Calculated properties

Within transition-state theory on rev-vdW-DF2//r2SCAN+rVV10, the reaction [C4H9S]* + Y(MeCp)3 → MeCp* + [C4H9S]Y(MeCp)2 (Y(MeCp)3 = tris(methylcyclopentadienyl)yttrium) at a full inhibitor layer of butanethiol (bound by BuSH + OH* → C4H9S* + H2O; 3.3 per nm²), less one molecule per cell, on amorphous HfO2 film surface with an areal OH density of 6.7/nm² (in-plane cell area 1.19 nm², pressure of the gas 10 Pa) (remark: not checked against measurements; from a constrained structure, not a true saddle; one patch of a glass that a learned potential made; the constraint may raise the top; the products lie above the transition state; the separated products may be too high; with estimated vibrations) is found to have a base-10 logarithm of the per-site net rate in s⁻¹ at 150 °C, assuming no competing reactions of -16.5, a base-10 logarithm of the per-site net rate in s⁻¹ at 250 °C, assuming no competing reactions of -13.8 and a base-10 logarithm of the per-site net rate in s⁻¹ at 350 °C, assuming no competing reactions of -12.0. Within transition-state theory on optB88-vdW//r2SCAN+rVV10, the reaction Co(CO)3(NO) → Co(CO)3* + NO* at a full inhibitor layer of aniline (bound by aniline → C6H6N* + ½ H2; 4.5 per nm²) on pristine (100) surface of TiN (in-plane cell area 1.78 nm², pressure of the gas 10 Pa) (remark: not checked against measurements; a higher saddle may lie on the way; no saddle was found; the product can fall back, so it assumes a further step that takes 1 s; the products lie above the transition state; with estimated vibrations) is found to have a base-10 logarithm of the per-site net rate in s⁻¹ at 150 °C, assuming no competing reactions of -35.2, a base-10 logarithm of the per-site net rate in s⁻¹ at 250 °C, assuming no competing reactions of -31.5 and a base-10 logarithm of the per-site net rate in s⁻¹ at 350 °C, assuming no competing reactions of -28.9. Within transition-state theory on optB88-vdW//r2SCAN+rVV10, the reaction Hf(MeCp)2Me2 → C14H19Hf* + H* (by C-H scission; Hf(MeCp)2Me2 = dimethylbis(methylcyclopentadienyl)hafnium) at a full inhibitor layer of acetic acid (bound by AcOH → C2H3O2* + ½ H2; 7.4 per nm²), less one molecule per cell, on clean (110) surface of tungsten (in-plane cell area 1.48 nm², pressure of the gas 10 Pa) (remark: not checked against measurements; a product has no bond to the surface, and might desorb; assumes that the H is carried off; its electronic state is in doubt; with estimated vibrations) is found to have a base-10 logarithm of the per-site net rate in s⁻¹ at 150 °C, assuming no competing reactions of -24.2, a base-10 logarithm of the per-site net rate in s⁻¹ at 250 °C, assuming no competing reactions of -20.2 and a base-10 logarithm of the per-site net rate in s⁻¹ at 350 °C, assuming no competing reactions of -17.5. Within transition-state theory on r2SCAN+rVV10, the reaction O-H* + MoO2Cl2 → O-MoO2Cl* + HCl at a full inhibitor layer of (dimethylamino)dimethyl(octyl)silane (bound by SiMe2(nOct)(NMe2) + H* → SiC10H23* + C2H7N; 2.8 per nm²), less one molecule per cell, on amorphous SiO2 with 4.1 OH per nm² (1.45 nm² cell, gas at 10 Pa) (remark: not checked against measurements; one patch of a glass that a learned potential made; the reference layer relaxed to a lower form; the slab has a lower form; with estimated vibrations) is found to have a base-10 logarithm of the per-site net rate in s⁻¹ at 250 °C, assuming no competing reactions of -3.6, a base-10 logarithm of the per-site net rate in s⁻¹ at 400 °C, assuming no competing reactions of -3.1 and a base-10 logarithm of the per-site net rate in s⁻¹ at 550 °C, assuming no competing reactions of -2.7. Within transition-state theory on ωB97M-V//r2SCAN+rVV10, the reaction [C6H6N]* + HfCl4 → Cl* + [C6H6N]HfCl3 at a full inhibitor layer of aniline (bound by aniline → C6H6N* + H*; 2.7 per nm²), less one molecule per cell, on amorphous Al2O3 with no terminating surface groups (in-plane cell area 1.11 nm², pressure of the gas 10 Pa) (remark: not checked against measurements; from a constrained structure, not a true saddle; one patch of a glass that a learned potential made; the products lie above the transition state; with estimated vibrations) is found to have a base-10 logarithm of the per-site net rate in s⁻¹ at 150 °C, assuming no competing reactions of -8.5, a base-10 logarithm of the per-site net rate in s⁻¹ at 250 °C, assuming no competing reactions of -3.4 and a base-10 logarithm of the per-site net rate in s⁻¹ at 350 °C, assuming no competing reactions of -0.6. The reaction MoF6 → MoF5* + F* at a full inhibitor layer of pyridine (bound by pyridine → C5H4N* + ½ H2; 4.6 per nm²) on bare Mo(110) (1.54 nm² cell, gas at 10 Pa) was studied in transition-state theory on rev-vdW-DF2//r2SCAN+rVV10 (remark: not checked against measurements; each molecule is taken to wait as the bound ion; from a constrained structure, not a true saddle; the adsorbed precursor is ionized, so this holds only at about one per cell; the product can fall back, so it assumes a further step that takes 1 s; the top may be a constrained point on the way into the layer; with estimated vibrations), where its base-10 logarithm of the per-site net rate in s⁻¹ at 250 °C, assuming no competing reactions equals -12.1, its base-10 logarithm of the per-site net rate in s⁻¹ at 400 °C, assuming no competing reactions equals -9.6 and its base-10 logarithm of the per-site net rate in s⁻¹ at 550 °C, assuming no competing reactions equals -8.3. The reaction C4H11O3Si* + H2O → Si(nBu)(OH)3 + OH* at a full inhibitor layer of butyltrihydroxysilane (bound by Si(nBu)(OH)3 → SiC4H11O3* + ½ H2; 5.1 per nm²) on clean (0001) surface of ruthenium (in-plane cell area 1.57 nm², pressure of the gas 10 Pa) was studied in transition-state theory on r2SCAN+rVV10 (remark: this method missed its lab check on layers' densities and losses; a lower path may exist; an upper limit), where its base-10 logarithm of the per-site net rate in s⁻¹ at 150 °C, assuming no competing reactions equals -5.9, its base-10 logarithm of the per-site net rate in s⁻¹ at 250 °C, assuming no competing reactions equals -3.9, its base-10 logarithm of the per-site net rate in s⁻¹ at 350 °C, assuming no competing reactions equals -3.2 and its base-10 logarithm of the per-site net rate in s⁻¹ at 450 °C, assuming no competing reactions equals -2.6. The reaction Ru(EtCp)2 → C14H17Ru* + H* (by C-H scission; Ru(EtCp)2 = bis(ethylcyclopentadienyl)ruthenium) at a full inhibitor layer of acetic acid (bound by AcOH + OH* → C2H3O2* + H2O; 3.8 per nm²), less one molecule per cell, on model ruthenium native oxide, disordered RuO2 on Ru(0001), OH density 3.8 per nm² (in-plane cell area 1.57 nm², pressure of the gas 10 Pa) was studied in transition-state theory on rev-vdW-DF2//r2SCAN+rVV10 (remark: not checked against measurements; from a constrained structure, not a true saddle; its electronic state is in doubt; one patch of a glass that a learned potential made; the product can fall back, so it assumes a further step that takes 1 s; the reference layer relaxed to a lower form; with estimated vibrations), where its base-10 logarithm of the per-site net rate in s⁻¹ at 150 °C, assuming no competing reactions equals -17.5, its base-10 logarithm of the per-site net rate in s⁻¹ at 250 °C, assuming no competing reactions equals -17.0 and its base-10 logarithm of the per-site net rate in s⁻¹ at 350 °C, assuming no competing reactions equals -16.6. Within transition-state theory on r2SCAN+rVV10, the reaction CoCp(CO)2 → Co(C5H5)(CO)* + CO* (CoCp(CO)2 = dicarbonyl(cyclopentadienyl)cobalt) at a full inhibitor layer of aniline (bound by aniline → C6H6N* + ½ H2; 2.0 per nm²) on clean (0001) surface of cobalt (in-plane cell area 1.47 nm², pressure of the gas 10 Pa) (remark: not checked against measurements; from a constrained structure, not a true saddle; the inhibitors move aside, over an unknown barrier; the top may be a constrained point on the way into the layer; with estimated vibrations) is found to have a base-10 logarithm of the per-site net rate in s⁻¹ at 150 °C, assuming no competing reactions of 2.8, a base-10 logarithm of the per-site net rate in s⁻¹ at 250 °C, assuming no competing reactions of 2.1 and a base-10 logarithm of the per-site net rate in s⁻¹ at 350 °C, assuming no competing reactions of 1.6. Within transition-state theory on r2SCAN+rVV10, the reaction C5H7N2* + H2 → IMe + H* at a full inhibitor layer of 1,3-dimethylimidazol-2-ylidene (bound by IMe → C5H7N2* + ½ H2; 3.4 per nm²) on clean (111) surface of copper (in-plane cell area 1.48 nm², pressure of the gas 10 Pa) (remark: this method missed its lab check on layers' densities and losses; a higher saddle may lie on the way; the loss may only thin the layer) is found to have a base-10 logarithm of the per-site net rate in s⁻¹ at 150 °C, assuming no competing reactions of -4.9, a base-10 logarithm of the per-site net rate in s⁻¹ at 250 °C, assuming no competing reactions of -3.4, a base-10 logarithm of the per-site net rate in s⁻¹ at 350 °C, assuming no competing reactions of -2.3 and a base-10 logarithm of the per-site net rate in s⁻¹ at 450 °C, assuming no competing reactions of -1.6. The reaction Ru(tmm)(CO)3 → Ru(tmm)(CO)2* + CO* (Ru(tmm)(CO)3 = tricarbonyl(trimethylenemethane)ruthenium) at a full inhibitor layer of aniline (bound by aniline → C6H6N* + H*; 3.6 per nm²) on bare Si-Co-Si-terminated CoSi2(111) surface (in-plane cell area 1.10 nm², pressure of the gas 10 Pa) was studied in transition-state theory on r2SCAN+rVV10 (remark: not checked against measurements; a structure isn't fully relaxed; an upper limit; from a constrained structure, not a true saddle; the final products' energy is unknown; the true top may be higher; with estimated vibrations), where its base-10 logarithm of the per-site net rate in s⁻¹ at 150 °C, assuming no competing reactions equals -20.1, its base-10 logarithm of the per-site net rate in s⁻¹ at 250 °C, assuming no competing reactions equals -16.9 and its base-10 logarithm of the per-site net rate in s⁻¹ at 350 °C, assuming no competing reactions equals -14.6. Within transition-state theory on optB88-vdW//r2SCAN+rVV10, the reaction O-H* + MoO2Cl2 → O-MoO2Cl* + HCl at a full inhibitor layer of aniline (bound by aniline + OH* → C6H6N* + H2O; 3.6 per nm²) on wz-CoO(0001) with 5.7 bridging OH nm⁻², as a model of the native oxide on cobalt (in-plane cell area 1.40 nm², pressure of the gas 10 Pa) (remark: not checked against measurements; this method nearly closes the oxide's gap; with estimated vibrations) is found to have a base-10 logarithm of the per-site net rate in s⁻¹ at 250 °C, assuming no competing reactions of 4.2, a base-10 logarithm of the per-site net rate in s⁻¹ at 400 °C, assuming no competing reactions of 4.2 and a base-10 logarithm of the per-site net rate in s⁻¹ at 550 °C, assuming no competing reactions of 4.1.